Calculated properties

MS1 run on AuAlTe2 [No. 122] finished: volume = 29.5 Å³ per atom
r2SCAN+SOC run on Al2STe2 [No. 44], on the lattice of Ga2STe2 finished: calculated smallest direct gap = 2.889 eV
r²SCAN run on KIn2ClBr2 [No. 139] finished: mean electronic relative permittivity = 4.592, long-wavelength refractive index (mean over directions) = 2.143
HSE06 run on YScSb2 [No. 166] finished: calculated band gap = 0.00 eV
PBEsol run on Cs2RbTlCl4 [No. 139], -2% uniaxial strain along [001] finished: calculated smallest direct gap = 3.852 eV
DD-r2SCANH run on 4H-SiC [P63mc] finished: calculated band gap = 3.44 eV [experiment: band gap = 3.3 eV (4H, approximate)]
DD-r2SCANH run on NaInSe2 [No. 5] finished: calculated smallest direct gap = 2.277 eV
LDA run on aluminum phosphide [No. 136], +3% biaxial strain in the (100) plane, other dimensions held (remark: without LO-TO splitting) finished: top optical phonon = 427 cm⁻¹